Calculated properties

* amorphous Al2O3 with 7.2 OH groups/nm², O atom (bonded to C and Hf, and to Al of the surface; O-C 1.42 Å, O-Hf 2.23 Å, O-surface Al 1.78 Å) of intact adsorbed Hf(OMe)4, areal coverage of 0.90 per square nanometer: HSE06 ΔSCF on r²SCAN+rVV10 geometries (remark: not checked against measurements; one small patch, and a learned potential made the glass; the surface is metastable, as it has a lower form; partly dissociated, with a bond stretched by over 18%; a bond of the surface opens) core-level O 1s binding-energy shift (relative to O bonded to C and Hf in gaseous Hf(OMe)4) 0.23 eV
* low-density amorphous InGaZnO4 (4.75 g/cm³), O atom (neighbours Ga at 1.86 Å (which has 4 O), Zn at 1.99 Å (4 O), In at 2.13 Å (5 O); 1.7 Å from the defect) at an O vacancy (charge +2; the missing O was bonded to 1 In, 1 Ga and 1 Zn; nearest metals Zn at 2.0 Å, In at 2.3 Å, Ga at 2.9 Å, Zn at 3.2 Å and Ga at 3.3 Å): r²SCAN ΔSCF (remark: not checked against measurements; a learned potential made the glass; without the cell's charged background, about 0.2 eV higher per unit of positive charge) core-level O 1s binding-energy shift (relative to its element's mean in the defect-free film) 0.47 eV
* monoclinic HfO2(010) between W(110) electrodes with 5.6 more O per nm², O atom (bonded to 2 Hf at 2.09 to 2.21 Å and 2 W at 2.17 to 2.23 Å; 1.8 Å into the monoclinic HfO2(010) from the electrode's outer plane) in a stack: LAK ΔSCF on r²SCAN geometries (remark: atoms' shifts narrowly missed their lab check; one small model of the interface; the shift's zero is unsure by a few tenths of an eV) core-level O 1s binding-energy shift (relative to the mean line 3 to 5.5 Å from the metal in the monoclinic HfO2(010)) -0.17 eV
* Si(100)-(2×1), with one OH and one H on each dimer, and every OH on the same side of the row, O atom (in CO; bonded to C) of reacted CO (inserted into a surface Si-Si bond), coverage 0.85 per nm²: PBEsol ΔSCF on r²SCAN+rVV10 geometries (remark: not checked against measurements; other products may be lower; less sure, as electrons probably drifted into a level that the hole pulls down) core-level O 1s binding-energy shift (relative to O bonded to C in gaseous CO) -7.37 eV
* HfO2 on Si(001) with an interfacial SiO2 layer, O atom (bonded to 1 Si at 1.66 Å and 1 Hf at 1.99 Å with an angle of 130°; 2.7 Å from the defect's centre; 2.6 Å into the amorphous SiO2 from the SiO2/HfO2 interface nearest the channel's lower face) at an O vacancy (charge 0; 2.2 Å into the amorphous SiO2 from the Si/SiO2 interface at the channel's lower face) in a stack: r²SCAN ΔSCF on HSE06 geometries (remark: atoms' shifts narrowly missed their lab check; one small model of the interface) core-level O 1s binding-energy shift (relative to the mean line inside the amorphous SiO2 on the channel's upper face without the defect) -1.61 eV
* amorphous oxide of Ga and Zn in the atomic ratio 1:5, O atom (of a hydroxyl; neighbours Zn at 1.99 Å (which has 4 O), Zn at 2.09 Å (4 O), Zn at 2.10 Å (4 O); H at 0.968 Å; 0.97 Å from the defect) at interstitial H (charge +1; as a hydroxyl; nearest metals Zn at 2.4 Å, Zn at 2.6 Å, Zn at 2.6 Å, Zn at 3.0 Å and Ga at 3.0 Å): LAK ΔSCF on r²SCAN geometries (remark: a learned potential made the glass; without the cell's charged background, about 0.2 eV higher per unit of positive charge) core-level O 1s binding-energy shift (relative to its element's mean in the defect-free film) 2.20 eV
* amorphous multicomponent oxide with In, Ga and Zn cations in a mole ratio of 2:1:1, O atom (of a hydroxyl; neighbours Ga at 1.93 Å (which has 5 O), In at 2.08 Å (6 O); H at 0.979 Å; 0.98 Å from the defect) at interstitial H (charge -1; as a hydroxyl; nearest metals Ga at 2.4 Å, In at 2.7 Å, In at 2.9 Å, Zn at 2.9 Å and In at 3.1 Å): LAK ΔSCF on r²SCAN geometries (remark: a learned potential made the glass; the structure isn't a minimum in HSE06; it may ionize in a larger cell; metals trap two of the electrons, and in HSE06 such forms are almost never as stable as charge +1; includes a lasting rearrangement of the glass; without the cell's charged background, about 0.2 eV higher per unit of positive charge) core-level O 1s binding-energy shift (relative to its element's mean in the defect-free film) 1.33 eV
* α-cristobalite SiO2(101) with 4.9 Si-CH3 per nm², O atom (in O3; bonded to O, and to C of the surface) of reacted O3 (turned into CH3O3 (with CH3 from the slab, on Si)), coverage 0.61 per nm²: r²SCAN ΔSCF on r²SCAN+rVV10 geometries (remark: not checked against measurements; other products may be lower; less sure, as electrons probably drifted into a level that the hole pulls down) core-level O 1s binding-energy shift (relative to O bonded to O in gaseous O3) -2.73 eV, final-state (screening) part of the O 1s shift (relative to O bonded to O in gaseous O3) -1.56 eV
* m-phase HfO2(001) on an amorphous SiO2 layer, O atom (bonded to 2 Hf at 2.03 to 2.07 Å and 1 La at 2.27 Å; bonded to the added La; 2.0 Å into the monoclinic HfO2 from the interface) at an O vacancy with 2 La in place of 2 Hf beside it (charge -2; 1.0 Å into the monoclinic HfO2 from the interface) in a stack: r²SCAN ΔSCF on HSE06 geometries (remark: atoms' shifts narrowly missed their lab check; one small model of the interface; includes a wider rearrangement of the stack) core-level O 1s binding-energy shift (relative to the mean line inside the monoclinic HfO2 without the defect) -1.03 eV
* amorphous HfO2 between TiN(001) electrodes with 5.2 more O per nm², O atom (bonded to 1 Mg at 1.91 Å and 2 Hf at 2.00 to 2.04 Å; bonded to the added Mg; 4.2 Å into the amorphous HfO2 from the electrode's outer plane) at Mg on Hf's site (3.1 Å into the amorphous HfO2 from the electrode's outer plane) in a stack: PBEsol ΔSCF on r²SCAN geometries (remark: atoms' shifts narrowly missed their lab check; one small model of the interface; the stack has a lower, rebuilt form; the shift's zero is unsure by a few tenths of an eV) core-level O 1s binding-energy shift (relative to the mean line 3 to 5.5 Å from the metal in the amorphous HfO2 without the defect) -0.85 eV, initial-state part of the O 1s shift (relative to the mean line 3 to 5.5 Å from the metal in the amorphous HfO2 without the defect) -1.03 eV, final-state (screening) part of the O 1s shift (relative to the mean line 3 to 5.5 Å from the metal in the amorphous HfO2 without the defect) 0.18 eV
* monoclinic Ga2O3, vacancy-Mg pair (V(O)–Mg(Ga)), charge +1, on the O site with 4 Ga at 1.87 to 2.08 Å and the Ga site with 6 O at 1.94 to 2.08 Å, atom: O with 2 Ga at 1.81 Å and 1 Mg at 1.91 Å, 1.9 Å from the defect: PBEsol ΔSCF on r²SCAN geometries (remark: such values missed their lab check) core-level O 1s binding-energy shift (relative to the same site in the perfect crystal) -0.23 eV, core-level O 1s binding-energy shift (relative to the mean over O's sites in the perfect crystal) -0.12 eV
* amorphous multicomponent oxide with In, Ga and Zn cations in a mole ratio of 10:1:1, O atom (neighbours Ga at 1.81 Å (which has 4 O), In at 2.18 Å (7 O), In at 2.21 Å (6 O), In at 2.63 Å (5 O); 2.59 Å from the defect) at interstitial H (charge -1; as H on metal; nearest metals In at 1.9 Å, In at 2.0 Å, Ga at 2.8 Å, Ga at 3.0 Å and In at 3.1 Å): LAK ΔSCF on r²SCAN geometries (remark: not checked against measurements; a learned potential made the glass; usually not the lowest form at this charge; without the cell's charged background, about 0.2 eV higher per unit of positive charge) core-level O 1s binding-energy shift (relative to its element's mean in the defect-free film) 0.10 eV
* HfO2/SiO2/strained-Si0.75Ge0.25(001) stack (Si in-plane lattice parameter), O atom (bonded to 2 Si at 1.64 Å with an angle of 164°; 2.4 Å into the amorphous SiO2 from the Si0.75Ge0.25/SiO2 interface at the channel's upper face) in a stack: HSE06 ΔSCF (remark: atoms' shifts narrowly missed their lab check; one small model of the interface; the alloy is an ordered stand-in) core-level O 1s binding-energy shift (relative to the mean line inside the amorphous SiO2 on the channel's upper face) 0.11 eV
* amorphous oxide of In and Zn in the atomic ratio 1:2, O atom (of a hydroxyl; neighbours Zn at 2.03 Å (which has 4 O), In at 2.20 Å (6 O); H at 0.985 Å; 0.99 Å from the defect) at interstitial H (charge -1; as a hydroxyl; nearest metals Zn at 2.4 Å, In at 2.4 Å, In at 2.8 Å, Zn at 3.0 Å and In at 3.0 Å): HSE06 ΔSCF on r²SCAN geometries (remark: a learned potential made the glass; it may ionize in a larger cell; metals trap two of the electrons, and in HSE06 such forms are almost never as stable as charge +1; without the cell's charged background, about 0.2 eV higher per unit of positive charge) core-level O 1s binding-energy shift (relative to its element's mean in the defect-free film) 0.55 eV
* monoclinic HfO2(-111) hydroxylated to 2.3 bridged and 2.3 terminal OH groups/nm², O atom (in Cl3MoO; bonded to Mo) of the adsorbed product of the step O-H* + MoOCl4 → O-MoOCl3* + HCl, areal coverage of 0.76 per square nanometer: HSE06 ΔSCF on r²SCAN+rVV10 geometries (remark: not checked against measurements; the product may have lower forms; less sure, as electrons probably drifted into a level that the hole pulls down) core-level O 1s binding-energy shift (relative to O bonded to Mo in gaseous MoOCl4) -2.99 eV
* a-HfO2/a-InGaZnO4 stack, O atom (bonded to 1 Al at 1.82 Å, 1 Ga at 1.90 Å and 1 In at 2.27 Å; bonded to the added Al; 6.5 Å into the amorphous InGaZnO4 from the interface) at Al on Ga's site with added H (charge +1; 6.1 Å into the amorphous InGaZnO4 from the interface) in a stack: PBEsol ΔSCF on HSE06 geometries (remark: atoms' shifts narrowly missed their lab check; one small model of the interface) core-level O 1s binding-energy shift (relative to the same atom without the defect) 0.39 eV, initial-state part of the O 1s shift (relative to the same atom without the defect) 0.31 eV, final-state (screening) part of the O 1s shift (relative to the same atom without the defect) 0.08 eV